## Sb3 Sc1 Te6 (R-3m), Sn_{Sb}, at the chemical potential limit most favorable to the defect
r²SCAN+rVV10 with HSE06 band edges results
remark: further charges may be stable
formation energy with Fermi level at valence band top (charge 0): 0.43 eV
formation energy with Fermi level at valence band top (charge -1): 0.59 eV

## tetragonal TbPO4, H_{i}, at the chemical potential limit most favorable to the defect
r²SCAN with HSE06 band edges results
formation energy with Fermi level at valence band top (charge +1): -1.75 eV
formation energy with Fermi level at valence band top (charge 0): 3.65 eV
formation energy with Fermi level at valence band top (charge -1): 7.74 eV